DFT results

The neutral point defect Vac_As (site 4 of 5) in triclinic In5GaNAs5 [P1, No. 1] (24-atom cell) was studied in r2SCAN meta-GGA, where its average nearest-neighbor outward relaxation at the defect site equals -0.084 angstrom and its maximum atomic displacement in the host lattice equals 0.532 angstrom. A neutral Sn-on-Ca antisite (site 2 of 2) in Ca3LaSn12 [P4/mmm] (32-atom cell) was studied in r2SCAN meta-GGA, where its average nearest-neighbor outward relaxation at the defect site equals -0.038 angstrom and its maximum atomic displacement in the host lattice equals 0.106 angstrom. The neutral point defect Vac_Mn in orthorhombic MnFeAl2 [Cmcm, No. 63] (32-atom cell) was studied in GGA-PBEsol (remark: doubtful: the result may have an error that comes from the set-up or the analysis), where its average nearest-neighbor outward relaxation at the defect site equals -0.027 angstrom. The neutral point defect Vac_Ta (site 1 of 2) in monoclinic Ti3Ta2Nb2Ru7 [Pm, No. 6] (28-atom cell) was studied in r2SCAN meta-GGA, where its average nearest-neighbor outward relaxation at the defect site equals -0.030 angstrom and its maximum atomic displacement in the host lattice equals 0.314 angstrom.